Calculations on tetragonal TaNi9Sb2 (space group P4/mmm, tetragonal) with r²SCAN (remark: the magnetic order is undecided) yield a net magnetic moment μ of 0.00 μ_B/atom.
Calculations on orthorhombic Sr3MgO4 (space group Amm2, orthorhombic) with r²SCAN yield a net magnetic moment μ of 0.00 μ_B/atom.
With r2SCAN+rVV10, we obtain for orthorhombic BaZrTe3 (space group Pnma, orthorhombic) a net magnetic moment μ of 0.00 μ_B/atom.
Calculations on monoclinic LuSb3O9 (space group Cc, monoclinic) with r2SCAN+rVV10 yield a net magnetic moment μ of 0.00 μ_B/atom.